Task: estimate the one-shot HSE06 on r2SCAN+rVV10 orbitals and geometries result for a free-standing (-101) slab of monoclinic (P21/c) ZrO2 with 10 cation layers (bare) (remark: this method missed its lab check; the k-mesh can miss a band edge).
Answer: ionisation potential from the bulk valence band maximum averaged over the two faces 7.29 eV

Q: What does r2SCAN+rVV10 give for a free-standing (011) film of 8 cation layers cut from polar orthorhombic (Pca21) HfO2 (polar axis c, at +3% biaxial strain, with 1 × (OH⁻ added on the positive face and H⁺ added on the negative face) per 39 Å² cell) (remark: the same calculation in HSE06 missed its lab check; sensitive to the arrangement of H; the k-mesh can miss a band edge)?
A: The ionisation energy from the bulk band edge (polarisation's positive face) is 7.59 eV and the bulk-referenced IP on the negative side of the polarization is 5.78 eV.

Task: estimate the r2SCAN+rVV10 result for a freestanding Hf0.5Zr0.5O2 membrane with (110) faces and 6 cation layers, derived from the tetragonal P42/nmc polymorph (indexed on a 3.6 × 3.6 × 5.2 Å cell, Hf and Zr in alternate planes, with 2 HCl taken up on each face per 26 Å² cell) (remark: the same calculation in HSE06 missed its lab check; it may have no barrier to the lower form; sensitive to the arrangement of H; only metastable; the k-mesh can miss a band edge).
Answer: ionisation potential from the bulk valence band maximum averaged over the two faces 8.89 eV